Formula & Case & Theory & Remark & ΔE of ligand uptake [eV] \\
\hline
amorphous HfO$_{2}$ with 6.7 F/nm² & reaction Hf* + F* + SiI4(g) → HfI* + SiFI3(g) at a top Hf atom (originally bonded to 5 F and 1 O), lateral cell area of 1.19 nm² & RPBE//r2SCAN+rVV10 & not checked against measurements; one patch of a glass that a learned potential made; the surface is metastable, as it has a lower form & 0.04 \\
amorphous Al$_{2}$O$_{3}$ with 7.2 F/nm² & reaction Al(CH3)2* + F* + CH4(g) → Al(CH3)3* + HF(g) at a top Al atom (originally bonded to 2 O and 2 F), lateral cell area of 1.11 nm² & r2SCAN+rVV10 & not checked against measurements; a state may be metastable; one patch of a glass that a learned potential made; the surface is metastable, as it has a lower form & 3.37 \\
α-AlF$_{3}$(01$\bar{1}$2) at its fivefold-coordinated site & reaction AlBr* + F* + SiBr4(g) → AlBr2* + SiFBr3(g) at a top Al atom (originally bonded to 5 F), lateral cell area of 1.92 nm² & HSE06-D3(BJ)//r2SCAN+rVV10 & not checked against measurements; a state may be metastable & 0.06 \\
(100) surface of HfF$_{4}$ & reaction Hf(C2H5)2* + F* + C2H6(g) → Hf(C2H5)3* + HF(g) at a top Hf atom (originally bonded to 6 F), lateral cell area of 1.52 nm² & RPBE//r2SCAN+rVV10 & not checked against measurements & 3.71 \\